Within optB86b-vdW, an atomically thin sheet of Hf<sub>2</sub>TiSe<sub>6</sub> [P-31m] (4L) is found to have an electron affinity χ of 5.42 eV.
Cs<sub>4</sub>RuO<sub>4</sub>(010) [C2/m] (6.6 Å thick film) was studied in HISS, where its electron affinity χ equals 0.59 eV.
The (110) surface of In5S7 [C2/m] (7.2 Å film) was studied in r2SCAN, where its electron affinity χ equals 4.98 eV.
NaBa<sub>2</sub>O<sub>6</sub>I(110) [Fm-3m] (5.9 Å thick film) was studied in PBEsol, where its electron affinity χ equals 3.25 eV.
MgCd<sub>2</sub>SSe<sub>2</sub>(010) [Cmc2<sub>1</sub>] (7.3 Å thick film) was studied in HSE06, where its electron affinity χ equals 3.75 eV.
Within r2SCAN, BaZrPd<sub>2</sub>Sb<sub>2</sub>(11-20) [P-3m1] (9.1 Å thick film) is found to have an electron affinity χ of 3.50 eV.
Within r2SCAN+rVV10, the (001) surface of ZnMoO4 [P2/c] (9.7 Å film) is found to have an electron affinity χ of 5.00 eV.
A sheet of Bi2Sb2Se3Te3 was studied in HISS, where its electron affinity χ equals 4.91 eV.
Within N12, MgHg<sub>2</sub>S<sub>3</sub>(100) [Cmc2<sub>1</sub>] (18.4 Å thick film) is found to have an electron affinity χ of 4.45 eV.
Within MS0, a sheet of InSb3S6 [P21/m] (2 layers) (remark: doubtful: the cells may differ in a second way, such as a distortion that only some of them made, so their differences needn't come from the stated change) is found to have an electron affinity χ of 4.50 eV.
The (100) surface of AgCu2PSe4 [I-42m] (5.7 Å film) was studied in r2SCAN, where its electron affinity χ equals 3.73 eV.
BeZnSe<sub>2</sub>(010) [Pmc2<sub>1</sub>] (13.2 Å thick film) was studied in r2SCAN+D3(BJ), where its electron affinity χ equals 2.89 eV.
An atomically thin sheet of RhSbSe<sub>4</sub> [C2/m] (4L) was studied in r2SCAN, where its electron affinity χ equals 4.88 eV.
An atomically thin sheet of Sr<sub>2</sub>SnI<sub>6</sub> [C2/m] (layer count 1) was studied in HISS+SOC, where its electron affinity χ equals 3.54 eV.
Within HISS, Na<sub>2</sub>MgSnSe<sub>4</sub>(100) [I-4] (17.2 Å thick film) is found to have an electron affinity χ of 3.89 eV.
Within HSE06, Hg<sub>3</sub>Zn<sub>2</sub>Te<sub>5</sub>(100) [Imm2] (8.9 Å thick film) is found to have an electron affinity χ of 3.81 eV.
Within HLE16, CdSnAsSb(010) [Cc] (9.0 Å thick film) is found to have an electron affinity χ of 5.00 eV.
β-rubidium silanide(100) (13.8 Å thick film) was studied in LDA, where its electron affinity χ equals 2.38 eV.
Within PBEsol, the (11-20) surface of NiAs-type MgTe [P63/mmc] (10.5 Å film) is found to have an electron affinity χ of 4.20 eV.
RbCrCl<sub>3</sub>(110) [C2/c] (12.0 Å thick film) was studied in PBEsol (remark: not the ground state), where its electron affinity χ equals 2.91 eV.
Within PBEsol, a (010) slab of Cu<sub>2</sub>GeSe<sub>3</sub> (copper germanium selenide) [Cmc2<sub>1</sub>] (10.1 Å thick film) is found to have an electron affinity χ of 4.71 eV.
The (100) facet of orthorhombic SrCrMn2F8 [Cmmm] (slab thickness = 3.5 Å) was studied in HSE06 (remark: not the ground state), where its electron affinity χ equals 3.58 eV.
The (110) surface of zircon-type ScVO4 [I41/amd] (12.0 Å film) was studied in vdW-DF3-opt2, where its electron affinity χ equals 5.38 eV.
The (010) surface of PbSnS2 [C2/m] (16.4 Å film) was studied in r2SCAN+SOC (remark: doubtful: the cells may differ in a second way, such as a distortion that only some of them made, so their differences needn't come from the stated change), where its electron affinity χ equals 3.81 eV.